DFT results

According to HSE06+D3, C16H28CuN2O2 (C2/c) (-2.25% biaxial strain in the (100) plane, other dimensions held) (remark: doubtful) has a hole effective mass (harmonic mean over directions) of 5.376 m₀.

At the PBEsol+D3 level, InAlPSb (P3m1) shows a C44 of 21.46 GPa, a Poisson's ratio νH in the Hill approximation of 0.297, an estimated Vickers hardness (empirical correlation) of 4.333 GPa, a speed of sound (longitudinal, polycrystalline) of 4.692 km s⁻¹, an isotropic aggregate VS of 2.522 km s⁻¹ and a Debye characteristic temperature from elastic data of 279.1 K.

According to HSE06+BSE, C2CdN2Se2 (C2/m) (at 0.5 GPa) has a binding energy of the first direct exciton of 0.729 eV and a lowest bright exciton energy of 2.606 eV.

According to DFT (LDA), FeNi3S4 (P-43m) has an electronic density of states near the Fermi level (within about 0.2 eV) of 0.607 states/eV per atom, an electron spin polarization in an energy window around EF of 46.03 % and a largest on-site spin moment of 0.567 μB.